Q: What does transition-state theory on rev-vdW-DF2//r²SCAN+rVV10 (no better than guessing on published processes) give for the initial uptake of tricarbonyl(trimethylenemethane)ruthenium after the inhibitor acetic acid (100 Pa; a full layer wherever it stays) on clean TiN(100) vs. a-SiO₂ with 4.1 OH/nm² (precursor pressure of 10 Pa) (remark: this method missed its lab check on sticking probabilities; first steps on ideal surfaces, not a film's selectivity; one patch of a glass that a learned potential made; the limits are for a further step that takes 1 s or no time; the reference surface relaxed to a lower form; the slab has a lower form; this approach missed its lab check on selectivity; uptake on SiO2 may be too high; uptake on TiN(100) may be too low)?
A: The lower limit of log10(uptake rate on TiN(100) / uptake rate on SiO₂) at 150 °C is -24.2 and the upper limit of the base-10 logarithm of the uptake rate on TiN(100) relative to SiO₂ at 150 °C is -22.9.